Computed values

Within r2SCAN+rVV10 with HSE06 band edges, Fm-3m SrF2(111) on R-3m RbDyS2(0001) (remark: 4f levels left out) is found to have a valence band offset (film relative to the substrate) of -6.86 eV and a conduction band offset (film relative to the substrate) of -0.931 eV.
a defect chalcopyrite ZnIn2Se4(001)/cubic SrZrO3(100) stack, coincidence cell 2 was studied in r2SCAN+rVV10 with HSE06 band edges, where its valence band offset (film relative to the substrate) equals 1.56 eV and its conduction band offset (film relative to the substrate) equals -1.47 eV.
Within r2SCAN+rVV10, Fm-3m NaCl(100) on Fm-3m LiF(100) is found to have a separation work of 0.221 J m⁻², a shortest distance across the interface of 2.67 Å and an interfacial dipole shift of 0.751 eV.
Within r2SCAN+rVV10 with HSE06 band edges, an orthorhombic CaCl2(010)/monoclinic B4C(010) stack, coincidence cell 2 is found to have a valence band offset (film relative to the substrate) of -2.37 eV and a conduction band offset (film relative to the substrate) of 0.894 eV.
Within r2SCAN+rVV10, a cubic YSe(100)/orthorhombic IrGe(001) junction, coincidence cell 2 is found to have a separation work of 2.10 J m⁻², a shortest distance across the interface of 2.83 Å and a junction contact potential of -2.01 eV.
Within a dielectric-dependent hybrid+SOC, a β-Ga2O3/β-AlGaO3 heterostructure, (010) orientation, at the in-plane lattice constant of β-Al0.75Ga1.25O3 (remark: this method failed a lab check: barrier for holes) is found to have a valence band offset (first layer relative to the second layer) of 0.00637 eV.
Within r2SCAN with HSE06 band edges, the a-SiO2–Nb3Hf interface (remark: a learned potential made the glass; doubtful) is found to have an E_F − E_v at the interface of 5.45 eV.
Within r2SCAN+rVV10 with HSE06 band edges, a trigonal BaMg2Bi2(0001)/cubic InP(111)B stack is found to have a valence band offset (film relative to the substrate) of 0.457 eV and a conduction band offset (film relative to the substrate) of -0.355 eV.
Within r2SCAN+rVV10, a fcc Pt(100)/emplectite BiCuS2(001) junction, coincidence cell 2 (remark: this method failed a lab check: work of separation) is found to have a separation work of 2.14 J m⁻².
a hexagonal TaSi2(10-10)/monoclinic V2O5(001) junction was studied in r2SCAN+rVV10 (remark: this method failed a lab check: work of separation), where its separation work equals 2.53 J m⁻².
Within r2SCAN+rVV10, an orthorhombic V2B3(111)/Ruddlesden-Popper Ba2ZrS4(101) junction is found to have a shortest distance across the interface of 1.91 Å and an interfacial dipole shift of 1.64 eV.
Within r2SCAN+rVV10, Fm-3m NdTe(100) on P63/mmc WSe2(0001) (remark: this method failed a lab check: work of separation) is found to have a separation work of 0.402 J m⁻².
Within r2SCAN+rVV10, Ag(001) on AlF3(11−20) (rhombohedral trifluoride structure) is found to have an interface distance d_int of 2.52 Å.
an orthorhombic CaZrO3(001)/hexagonal SrP(10-10) junction was studied in r2SCAN+rVV10, where its separation work equals 1.25 J m⁻², its shortest distance across the interface equals 2.42 Å and its interfacial dipole shift equals -0.327 eV.
Within r2SCAN+rVV10, ML PtSe2 on a PtTe2 electrode is found to have a W_ad (unrelaxed) of 0.278 J m⁻², a vertical distance between the monolayer and the surface of 3.37 Å, a contact work function of 4.40 eV and a ΔE_vac on adding the sheet of 0.259 eV.
fcc Pd(111) on hexagonal MoS2(0001) was studied in r2SCAN+rVV10 with HSE06 band edges (remark: this method failed a lab check: a barrier's change between two metals on one substrate), where its E_c − E_F at the interface equals 0.841 eV and its E_F − E_v at the interface equals 0.606 eV. Measurements on Pd on MoS2 find a Schottky barrier for electrons of 0.23 eV (3 nm thick flake, transistor transfer characteristics) and a Schottky barrier for holes of 0.95 eV (3 nm thick flake, FET transfer characteristics).